Calculated properties

Crystal, Space group, System, Method, Result
BiGaTiS5, Pnma, -, r²SCAN+rVV10, ρ 4.46 g/cm^3; cohesive energy Ec 4.14 eV/atom
rhombohedral tantalum vanadium carbide (Ta₂VC₂), R3̄m, -, r2SCAN, B0 271 GPa
triclinic Rh(BF₄)F₂, P1̄, -, r²SCAN+rVV10, ρ 4.27 g/cm^3; decomposition energy (negative if stable) 27 meV/atom; cohesive energy Ec 4.58 eV/atom
monoclinic aluminum iridium oxide (AlIrO₃), Pc, -, r2SCAN, ρ 9.10 g/cm^3; decomposition energy (negative if stable) 97 meV/atom; cohesive energy Ec 5.83 eV/atom; electronic density of states at the Fermi level N(EF) 0.25 per eV per atom
Ni4Co3V9B18N18Cl32, P3m1, -, HSE06, computed electronic band gap 2.28 eV
trigonal Ge₃C₃Sb₂, P3, -, r²SCAN+rVV10, ρ 5.10 g/cm^3; decomposition energy (negative if stable) 35 meV/atom; cohesive energy Ec 5.08 eV/atom; electronic density of states at the Fermi level N(EF) 0.06 per eV per atom
monoclinic barium calcium ruthenium antimonide (Ba₂CaRuSb₃), P2₁/m, compare: mixture, RPBE against the same mixture relaxed again, RPBE reaction energy for formation from the competing phases 82 meV/atom
orthorhombic magnesium zinc sulfide (MgZnS₂), Pmc2₁, -, r²SCANh, formation energy -1.34 eV/atom
monoclinic Cu₄I₃Br, Pm, -, HSE06, computed Eg (direct) 2.77 eV
rhombohedral magnesium nickel manganese oxide (Mg₇NiMn₆O₁₄), R3̄, "double counting: following, bands: pbesol, kelvin: 600", "PBEsol+DMFT at 600 K, paramagnetic", gap in the paramagnetic DMFT spectral function 4.4 eV; largest long-lived local moment along one axis in paramagnetic DMFT 4.84 Bohr magnetons; largest DMFT instantaneous local moment m_inst along the spin quantisation axis 4.85 Bohr magnetons
rhombohedral intermetallic Cu₆ZnSn, R3̄m, -, r2SCAN, formation energy 0.02 eV/atom
rhombohedral aluminum tin nitride (Al₂Sn₃N₄), R3m, -, r²SCAN+rVV10, V/N 14.4 A^3/atom
orthorhombic niobium iron boride (NbFeB₂), Pnma, "double counting: fixed, bands: pbesol, kelvin: 600", "PBEsol+DMFT at 600 K with a fixed double counting, paramagnetic", gap in the paramagnetic DMFT spectral function 0.0 eV; m*/m_band (DMFT) 1.87; γ_DMFT per f.u. 15.7 mJ/(mol K²); largest long-lived local moment along one axis in paramagnetic DMFT 0.66 Bohr magnetons; largest DMFT instantaneous local moment m_inst along the spin quantisation axis 1.82 Bohr magnetons
tetragonal intermetallic MnPdBe, P4/mmm, -, r2SCAN, B0 130 GPa
monoclinic yttrium niobium oxide (Y₂NbO₅), C2/m, -, r2SCAN, ρ 5.36 g/cm^3; decomposition energy (negative if stable) 16 meV/atom; cohesive energy Ec 7.13 eV/atom
monoclinic KNaBaMgI₆, Cc, -, r2SCAN, B0 12 GPa
tetragonal iron gallium telluride (Fe₂Ga₂Te₅), P4̄, -, r²SCAN+rVV10, largest atomic magnetic moment 3.10 Bohr magnetons; saturation magnetic polarisation Js 0.00 T; abs((N_↑ − N_↓)/(N_↑ + N_↓)) at EF 0.00 %; energy of the lowest non-ferromagnetic order relative to the ferromagnetic state -264 meV per magnetic atom
triclinic TcCCl₇, P1̄, -, r²SCAN+rVV10, V/N 23.8 A^3/atom
CaZr5C3, P-3, -, r2SCAN, ρ 4.96 g/cm^3; decomposition energy (negative if stable) 65 meV/atom; cohesive energy Ec 6.60 eV/atom; electronic density of states at the Fermi level N(EF) 0.39 per eV per atom
Fe3AsO6, Cm, -, "r²SCAN+U, by a search for non-collinear orders", total magnetization from a noncollinear calculation 0.00 μB per formula unit
CuCo3O4, Cmcm, -, r²SCAN+U, ρ 6.46 g/cm^3
monoclinic manganese iron silicide (MnFeSi₅), P2₁/m, -, r2SCAN, ρ 4.39 g/cm^3; decomposition energy (negative if stable) 88 meV/atom; cohesive energy Ec 4.60 eV/atom; electronic density of states at the Fermi level N(EF) 0.25 per eV per atom
Fe2HfSe4, R-3m, -, r²SCAN+rVV10, ρ 6.32 g/cm^3; decomposition energy (negative if stable) 18 meV/atom; cohesive energy Ec 4.77 eV/atom; electronic density of states at the Fermi level N(EF) 0.08 per eV per atom
orthorhombic Cr₄Tc₂NiAl₂B₆, Cmmm, -, HSE06, computed electronic band gap 0.00 eV